In3ZnBa6 (space group P2_1/m) by DFT (r2SCAN) => D(EF) 0.57 per eV per atom
Nb5Si3N (space group P63/mcm) by DFT (r2SCAN) => D(EF) 0.35 per eV per atom
SnGa2Ba8 (space group C2/m) by DFT (r2SCAN) => D(EF) 0.43 per eV per atom
Ir5ZrSc4 (space group P4/mmm) by DFT (r2SCAN) => D(EF) 0.34 per eV per atom
In9Ni4Mg11 (space group Cmmm) by DFT (r2SCAN) => D(EF) 0.39 per eV per atom
In3Ir5 (space group Cmmm) by DFT (r2SCAN) => D(EF) 0.66 per eV per atom
Pd6NiTa2 (space group P4_2/mnm) by DFT (r2SCAN) => D(EF) 0.48 per eV per atom
PdCu9Au2 (space group P4/mmm) by DFT (r2SCAN) => D(EF) 0.22 per eV per atom